With PBEsol, we obtain for the band of the antisymmetric C-H stretch of CH3 bonded to N (the lower in wavenumber of 2 such; 2 modes per cell) at the reacting site before the step N-Hf(NH2)(NEtMe)2* + NH3 → N-Hf(NH2)2(NEtMe)* + HNEtMe (earlier: Hf(NEtMe)4 binds at N-H and loses NEtMe as HNEtMe, then NH3 replaces the grafted group's NEtMe with NH2, releasing HNEtMe) on (0001) surface of β-Si3N4 bearing 6.0 NH2 and 6.0 NH per square nanometer (in-plane cell area of 1.5 nm²) (remark: not checked against measurements; rough, from few k-points) an absolute IR intensity A per cell (E ∥ surface, both directions summed) of 57 km/mol.